Simulation summary

With r²SCAN, we obtain for ScTi3N4 (Cmmm) a mean atomic volume of 9.9 Å3/atom.
With r²SCAN+rVV10, we obtain for AsBrCd2 (I-42d, no. 122) a mean atomic volume of 30.6 Å3/atom.
With r²SCAN, we obtain for MgRh2W (Fm-3m, no. 225) a mean atomic volume of 14.9 Å3/atom.
With r²SCAN+rVV10, we obtain for Hg3Li4Sb (Im-3m, no. 229) a mean atomic volume of 18.3 Å3/atom.
With r²SCAN, we obtain for La2O (P4/mmm, no. 123) a mean atomic volume of 23.1 Å3/atom.
With r²SCAN, we obtain for CGaNb2 MAX phase a mean atomic volume of 14.5 Å3/atom.
Calculations on SbSc4Te4 (C2/m, no. 12) with r²SCAN+rVV10 yield a mean atomic volume of 27.5 Å3/atom.
With r²SCAN, we obtain for Ag2InGaSe4 (I-4) a mean atomic volume of 26.4 Å3/atom.